We ran DFT-PBEsol on the (112) surface of La5Ge3N in P4/ncc and found that its work function is 2.3 eV.
We ran DFT-r2SCAN on the orthorhombic In2GeTe3 (010) surface in No. 44 and found that its work function is 4.1 eV.
When the orthorhombic HoScPd (201) surface in No. 62 is calculated with DFT-r2SCAN, the work function is 3.0 eV.
We ran DFT-r2SCAN on the cubic Ta6InSb (100) surface in No. 200 and found that its work function is 4.2 eV.
When the hexagonal YZr2B6 (20-21) surface in No. 191 is calculated with DFT-r2SCAN, the work function is 3.3 eV.
We ran DFT-r2SCAN on the monoclinic SrCu4Zn2 (110) surface in No. 14 and found that its work function is 3.0 eV.
We ran DFT-r2SCAN on the (112) surface of RuBe3 in I4/mmm and found that its work function is 4.9 eV.
When the tetragonal Mg2CuGa4 (104) surface in No. 123 is calculated with DFT-r2SCAN, the work function is 4.1 eV.
When the tetragonal TiW7 (312) surface in No. 123 is calculated with DFT-r2SCAN, the work function is 4.2 eV.
We ran DFT-r2SCAN on the hexagonal V3MoN4 (10-10) surface in No. 194 and found that its work function is 4.8 eV.
We ran DFT-r2SCAN on the monoclinic In8Sn2O15 (201) surface in No. 15 and found that its work function is 4.7 eV.
When the tetragonal Sr3Hg2H4 (105) surface in No. 139 is calculated with DFT-r2SCAN, the work function is 2.7 eV.